First-principles data

1. gaseous Si2H5, name: disilanyl radical: ωB97M-V//ωB97X-D3(BJ) proportion of Si 3p character in the vertically ionised molecular orbital 83 %, proportion of H 1s character in the vertically ionised molecular orbital 7 %, proportion of Si 3s character in the vertically ionised molecular orbital 6 %, √⟨r²⟩ of the orbital emptied upon vertical ionization 1.7 angstrom
2. amorphous In-Ga-Zn-O (In:Ga:Zn = 1:4:1), Ga atom (bonded to 4 O; 3.77 Å from the defect) (the higher in coupling of 2 such) at an O vacancy holding one H (charge -1; as H on metal; the missing O was bonded to 1 In and 2 Ga; nearest metals Ga at 1.4 Å, In at 1.9 Å, Ga at 2.1 Å, In at 3.4 Å and Ga at 3.5 Å): HSE06 on r²SCAN geometries (remark: such values missed their lab check; a learned potential made the glass; metals trap two of the electrons, and in HSE06 such forms are almost never as stable as charge +1) ⁷¹Ga NMR quadrupolar coupling parameter C_Q 26.6 MHz
3. amorphous In-Ga-Zn-O (In:Ga:Zn = 1:2:1), O atom (bonded to 1 In, 1 Ga and 1 Zn; 2.80 Å from the defect) at an O vacancy holding one H (charge +1; as H on metal; the missing O was bonded to 1 In, 2 Ga and 1 Zn; nearest metals Ga at 1.8 Å, Ga at 2.1 Å, In at 2.2 Å, Zn at 2.4 Å and Zn at 3.6 Å): HSE06 on r²SCAN geometries (remark: such values missed their lab check; a learned potential made the glass) ¹⁷O quadrupolar coupling constant C_Q 5.02 MHz
4. gas-phase ion-pair formation e⁻ + FeCp(CO)2 → FeCp(CO)⁻ + CO⁺ + e⁻: B2GP-PLYP-D3(BJ)//ωB97X-D3(BJ) (remark: not checked against measurements; spin-contaminated) thermodynamic threshold energy at 0 K 15.38 eV
5. reaction between adsorbed Pt(CH₂CHCH₂)₂ and one hydrogen adatom yielding surface-bound Pt(CH₂CHCH₂) and CH₃CHCH₂ on the Si-terminated (011) face of PtSi (axes chosen so that b < a < c): optB88-vdW//rev-vdW-DF2 (remark: this method puts whole depositions too far uphill) energy of reaction with all species adsorbed separately -0.01 eV
6. the aqueous equilibrium [Pt(H2O)4]²⁺ + C5H7O2⁻ ⇌ [Pt(C5H7O2)(H2O)2]⁺ + 2 H2O, ligand, in any protonation state: acetylacetonate: PBE0-D3(BJ)/SMD//B3LYP-D4 with 12 explicit outer waters (remark: the same calculation in ωB97M-V/SMD missed its lab check; the method's mean absolute error on like measurements is 2.2 log units) log10 K_assoc at T = 25 °C 15.8
7. Si(100)-(2×1), with one OH and one H on each dimer, and every OH on the same side of the row, reaction O-H* + SiCl4 → O-SiCl3* + HCl (first ligand exchange), 1.18 nm² cell: r²SCAN+rVV10 (remark: its k-points omit Γ, so the gap may be too wide) lowest unoccupied eigenvalue of the final-state slab (E_vac = 0, any gas-phase product removed) -3.59 eV
8. Ge(100)-(2×1) surface made up of H–Ge–Ge–OH dimers with all OH groups on one side of the row, band of the N-C stretch of CH3 bonded to N (mixed with the C-C stretch of CH3 bonded to C; skeletal bend at Hf bonded to three N and O; the lower in wavenumber of 2 such; one mode per cell) at the reacting site after the step O-H* + Hf(NEtMe)4 → O-Hf(NEtMe)3* + HNEtMe, 1.3 nm² supercell: DFT (PBEsol) (remark: the product may have lower forms) mean length of the bonds involved in the stretch 1.450 angstrom
9. Al2O3 [R-3c], corundum-type structure, in biaxial tension in (0001), equal strains in the plane, free along its normal: RPBE average in-plane true stress at 0.8% biaxial strain 4.09 GPa, average in-plane true stress at 2% biaxial strain 9.83 GPa, average in-plane true stress at 4% biaxial strain 18.4 GPa, average in-plane true stress at 6% biaxial strain 25.6 GPa, average in-plane true stress at 8% biaxial strain 31.7 GPa, average in-plane true stress at 10% biaxial strain 36.8 GPa
10. single gas-phase pair of neutral Mg and Mn atoms, lowest-energy electronic solution found, vs. two non-interacting atoms: scalar-relativistic MP2 (remark: not checked against measurements; less sure, as one determinant describes the pair poorly) potential energy of interaction with the atoms 1.8 Å apart 4.834 eV, potential energy of interaction with the atoms 2 Å apart 2.881 eV, potential energy of interaction with the atoms 2.2 Å apart 2.207 eV, potential energy of interaction with the atoms 2.4 Å apart 1.434 eV
11. rearranged surface-fluorinated wz-ZnO(101̄0) slab bearing F, with HF adsorbed at an areal density of 0.7 nm⁻², surface unit cell of 1.34 nm²: r²SCAN+rVV10 (remark: a rebuilt layer, which a real surface needn't reach) N_broken (back bonds, per cell) 4
12. gas-phase reaction Bi(OMe)3 → Bi(OMe)2 + OMe: r²SCAN-D4//PBE0-D3(BJ) (remark: not checked against measurements) BDE_298 255.3 kJ/mol
13. 4H-silicon carbide, N–As defect pair (Nᵢ–As_{Si}), 4H polytype, charge +1, spin 1/2, on the quasi-cubic site of Si, about C1 symmetry, nucleus: C with 3 Si at 1.87 to 1.92 Å and 1 As at 1.89 Å, 2.84 Å from the atom with the most spin: r²SCAN on HSE06 geometries (remark: in a test radical the isotropic part was over 25% off the all-electron value) isotropic ¹³C hyperfine coupling constant 15.3 MHz, dipolar ¹³C hyperfine coupling constant T (A∥ = a_iso + 2T) 3.12 MHz
14. initially bare monoclinic HfO2(-111), then modified (O replaced by 2 Br: 0.8 per nm²), recoil ejection of Br from the surface, one trajectory with 5.881 eV imparted along the outward normal to Br lying 0.20 Å below the uppermost atom and held to the surface by 2 Br-Hf bonds, 1.31 nm² surface cell at 0 K: r²SCAN molecular dynamics (remark: the fragment may still share charge with the slab where its flight was stopped) local magnetic moment in the atomic spheres of the Br at 14.98 fs 0.00 μ_B, local magnetic moment in the atomic spheres of the Br at 30.81 fs 0.00 μ_B, local magnetic moment in the atomic spheres of the Br at 45.37 fs 0.00 μ_B, local magnetic moment in the atomic spheres of the Br at 63.37 fs 0.00 μ_B, local magnetic moment in the atomic spheres of the Br at 84.37 fs 0.00 μ_B, local magnetic moment in the atomic spheres of the Br at 105.37 fs 0.00 μ_B
15. reaction Zn(NCO)₂(g) + e⁻ → Zn(NCO)⁺(g) + NCO(g) + 2e⁻: CCSD(T)//ωB97X-D3(BJ) (remark: not checked against measurements) thermodynamic threshold energy at 0 K 13.46 eV
16. initially bare (101̄0)-oriented GaN after a surface uptake of 2.0 × 10¹⁴ HF/cm², surface unit cell of 0.99 nm²: r²SCAN+rVV10 valence band maximum of the slab's upper half relative to vacuum -6.70 eV, LUMO energy of the top half of the slab with respect to the vacuum level -4.58 eV
17. isolated slab with 6 metal-atom layers built from bulk ferroelectric Pca21 ZrO₂ in the (010) orientation, polarization along c, HCl adsorbed on both sides, 1 per side per 27 Å² surface cell: one-shot HSE06 on r²SCAN+rVV10 orbitals and geometries (remark: not checked against measurements; sensitive to the arrangement of H; the k-mesh can miss a band edge) E_ea relative to the bulk conduction-band edge (mean of both sides) 3.41 eV
18. clean Cu(111), O atom (in MoO2; bonded to Mo) of the adsorbed product of the step MoO2Cl* → MoO2* + Cl* (earlier: MoO2Cl2 dissociates at its bond to Cl), surface coverage 1.14 nm⁻²: RPBE ΔSCF on r²SCAN+rVV10 geometries (remark: its lab check passed, but had no case like this; the product may have lower forms) O 1s BE (vs. E_F, one-point calibration to experiment) 529.25 eV
19. single Cd impurity atom in fluorosilicate glass (FSG) (SiOF) with 7% F, net charge 0, mean of per-cell minimum-energy sites: HSE06 on r²SCAN geometries (remark: not checked against measurements; the glass is a bond-switching model) formation energy with μ_Cd set to the energy of an isolated Cd atom 0.24 eV
20. aqueous cleavage of the Zn-O bond of Zn(OH)(H2O)2-OZn(OH)(H2O)2 (a cluster model of an oxide of In, Ga, Zn or Sn, such as IGZO or ITO) by HF with H3O⁺, 3 additional explicit water molecules, 1 M preassociated etchant, incoming ligand binds to the metal first: PBE0-D3(BJ)/SMD//B3LYP-D4 (remark: this method missed its lab check; the change with temperature is unreliable; the metal has fewer neighbors than in many solids, so may react far more easily than its film; the metal may hold too few waters; ωB97M-V's barriers on metals are below measured ones; forms with a further bridge, which can be much lower, were left out) lg(k/s⁻¹) per bond from Eyring theory at 80 °C and c(preassociated etchant) = 1 mol/L 8.3
21. product-complex minimum on the gas-phase potential energy surface for the protolysis HfF₄ + HI → HfF₃I + HF, singlet state: ωB97X-D3(BJ) entropy relative to the separated reactants at 298 K and 1 bar -115.7 J/(mol K), total Hirshfeld charge of the reactant 1 fragment -0.06 e
22. wurtzite ZnO doped with 8.33% Ca on the cation sites, (0001)-oriented film at -3% biaxial strain, single Zn₄₄Ca₄O₄₈ special quasirandom structure: r²SCAN+rVV10 (remark: not checked against measurements) thickness-mode electromechanical coupling coefficient kt² 5.0 %
23. gas-phase reaction ScH3 → ScH2 + H: r²SCAN-D4//PBE0-D3(BJ) (remark: not checked against measurements) BDE_298 284.9 kJ/mol
24. single gas-phase pair of neutral O and Cs atoms, lowest electronic state found, head-on collision, vs. center-of-mass energy: scalar-relativistic r²SCAN (remark: not checked against measurements) r_min(E = 1000 eV) 0.4767 angstrom, r_min(E = 3000 eV) 0.3107 angstrom